crystal; symmetry; system; method; remark; result
orthorhombic NiGe; -; (110) face, 8.7 Å thick film; PET-OMat-S (machine-learned potential); -; γ_surf 1.4 J m-2
Fe2Pt3Ni; P2/m; (001) face, 19.8 Å thick film; SevenNet-0 (machine-learned potential); -; γ_surf 1.3 J m-2
TaNbW2S8; -; 2D sheet; revPBE; -; workfunction 5.8 eV
In5AlAs6; P1; neutral point defect In(As) (site 5 of 6), supercell size: 24 atoms, reference: pure elements; PBEsol; doubtful: it includes the strain energy of another functional's geometry; energy of formation 1.9 eV
FeNiB2; Pmc21; (010) surface, 7.9 Å film; PBE; doubtful; "mean nearest-neighbour distance 1.917 Å; z_max − z_min of the slab's atomic positions 6.648 Å; separation of the closest pair of atoms 1.697 Å"
NaMnP; P4/nmm; -; PBE; -; magnetization M 0.4 μ_B/atom
MoP; P63/mmc; (10-10) face, 8.3 Å thick film; PBEsol; -; density of states within about 0.2 eV of the Fermi energy 0.640 states/eV per atom
WMoS2Te2; P3m1; neutral point defect W(Mo), periodic cell with 24 atoms; LAK; -; "calculated largest energy gap near the Fermi level 0.617 eV; calculated energy of the lowest unoccupied state relative to the highest occupied state 0.617 eV"
MoGaAs; I4mm; -; PBEsol; -; density of states within about 0.4 eV of the Fermi energy 0.273 states/eV per atom
Si2GeP3; -; sheet; LDA; doubtful: it includes the strain energy of another functional's geometry; mixing energy relative to isostructural GeP and SiP sheets 2.670 meV atom⁻¹
Zr3Al; Pm-3m; (111) surface, 10.1 Å film; PBE; -; workfunction 4.1 eV
Ti8CN3; Cmmm; (100) face, 7.0 Å thick film; LDA; -; workfunction 2.9 eV